Calculated properties

formula & space group & method & result \\
\hline
Cs2HfCl4F2 & C2/m, No. 12 & r2SCAN+rVV10 & minimum hafnium–fluorine bond distance d_min 1.97 angstrom; minimum hafnium–chlorine bond distance d_min 2.47 angstrom; minimum cesium–fluorine bond distance d_min 2.99 angstrom \\
NaInPaCl6 & P-31c, No. 163 & r2SCAN+rVV10 & minimum protactinium–chlorine bond distance d_min 2.66 angstrom; minimum sodium–chlorine bond distance d_min 2.78 angstrom; minimum indium–chlorine bond distance d_min 3.12 angstrom \\
Ca3Cu2Si3 & Cmcm & DFT (r2SCAN) & nearest-neighbour Si–Si distance 2.32 angstrom; minimum copper–silicon bond distance d_min 2.37 angstrom; minimum calcium–silicon bond distance d_min 2.97 angstrom; minimum calcium–copper bond distance d_min 2.99 angstrom \\
K2CdGeSe4 & I-42m, No. 121 & r2SCAN+rVV10 & minimum germanium–selenium bond distance d_min 2.38 angstrom; minimum cadmium–selenium bond distance d_min 2.68 angstrom; minimum potassium–selenium bond distance d_min 3.31 angstrom \\
PtCrTiO6 & P42nm, No. 102 & DFT (r2SCAN) & minimum chromium–oxygen bond distance d_min 1.90 angstrom; minimum titanium–oxygen bond distance d_min 1.93 angstrom; minimum platinum–oxygen bond distance d_min 1.98 angstrom \\
VICl & C2/m & r2SCAN+U+rVV10 & minimum vanadium–chlorine bond distance d_min 2.51 angstrom; minimum vanadium–iodine bond distance d_min 2.83 angstrom \\
NaBiSeS & R3m, No. 160 & r2SCAN+rVV10 & minimum bismuth–sulfur bond distance d_min 2.85 angstrom; minimum sodium–sulfur bond distance d_min 2.90 angstrom; minimum bismuth–selenium bond distance d_min 2.92 angstrom \\
C12H12N4O7 & P21, No. 4 & r2SCAN+rVV10 & nearest-neighbour C–C distance 1.37 angstrom \\